Calculated properties

1. AuCl5S (P2_1/c): r2SCAN+rVV10 electrons per atom (filled shells, Au 5d) 9.1, band centre from the valence band top (filled shells, Au 5d) -3.65 eV, electrons per atom (filled shells, S 3p) 3.5, electrons per atom (filled shells, Cl 3p) 5.2, band centre from the valence band top (filled shells, Cl 3p) -1.88 eV
2. AsSiZr4 (P4/mcc): r²SCAN electrons per atom (filled shells, As 4p) 3.6, band centre from the Fermi level (filled shells, As 4p) -4.33 eV
3. Y2PdSi3 (Imm2): r²SCAN electrons per atom (filled shells, Y 4d) 2.1, band centre from the Fermi level (filled shells, Y 4d) -2.48 eV, electrons per atom (filled shells, Pd 4d) 9.3, band centre from the Fermi level (filled shells, Pd 4d) -3.83 eV, electrons per atom (filled shells, Si 3p) 3.0, band centre from the Fermi level (filled shells, Si 3p) -3.49 eV
4. N2ScZr2 (Immm): r²SCAN electrons per atom (filled shells, Sc 3d) 1.7, band centre from the Fermi level (filled shells, Sc 3d) -2.21 eV, electrons per atom (filled shells, Zr 4d) 2.6, band centre from the Fermi level (filled shells, Zr 4d) -2.81 eV, electrons per atom (filled shells, N 2p) 4.1, band centre from the Fermi level (filled shells, N 2p) -4.74 eV
5. F4KNaO2W (P4/nmm): r²SCAN electrons per atom (filled shells, F 2p) 5.6, band centre from the valence band top (filled shells, F 2p) -4.40 eV
6. AlS3Y6 (P2_1/m): r2SCAN+rVV10 electrons per atom (filled shells, Y 4d) 2.1, band centre from the Fermi level (filled shells, Y 4d) -2.26 eV, electrons per atom (filled shells, Al 3p) 2.5, band centre from the Fermi level (filled shells, Al 3p) -1.47 eV, electrons per atom (filled shells, S 3p) 4.6, band centre from the Fermi level (filled shells, S 3p) -5.09 eV
7. P2PuZn2 (P-3m1): r²SCAN electrons per atom (filled shells, Pu 6d) 2.4, electrons per atom (filled shells, Pu 5f) 5.6, band centre from the Fermi level (filled shells, Pu 5f) -1.01 eV, electrons per atom (filled shells, Zn 3d) 10, band centre from the Fermi level (filled shells, Zn 3d) -8.37 eV, electrons per atom (filled shells, P 3p) 4.2
8. CoO6Si2Zn (C2/c): r2SCAN+U electrons per atom (filled shells, Zn 3d) 9.9, band centre from the valence band top (filled shells, Zn 3d) -4.80 eV, electrons per atom (filled shells, Co 3d) 7.2, band centre from the valence band top (filled shells, Co 3d) -2.23 eV, electrons per atom (filled shells, Si 3p) 0.9, band centre from the valence band top (filled shells, Si 3p) -5.31 eV